Computed values

compound; case; theory; remark; adsorption energy (negative if bound) [eV]
SiH4 adsorbed on α-cristobalite SiO2(101) with 4.9 Cl per nm²; coverage 0.61 per nm², intact; RPA@PBEsol//r2SCAN+rVV10; not checked against measurements; -0.15
Et2O adsorbed on hydroxylated α-Al2O3(0001), with 15.3 bridging OH per nm²; associative (non-dissociative) adsorption at 0.73 nm⁻²; RPBE-D3//r2SCAN+rVV10; not checked against measurements; -0.69
SF6 at the mono-H-terminated Si(110) surface, one H per topmost Si; associative (non-dissociative) adsorption at 0.80 nm⁻²; HSE06-D3//r2SCAN+rVV10; not checked against measurements; -0.18
AlCl3 adsorbed on hydroxylated monoclinic HfO2(001) with 7.6 × 10¹⁴ bridging OH per cm²; associative (non-dissociative) adsorption at 0.95 nm⁻²; ωB97M-V//r2SCAN+rVV10; "not checked against measurements; counts from the monomer, though the vapour can be largely dimers; at best metastable, as a reacted form is lower in r2SCAN+rVV10"; -2.87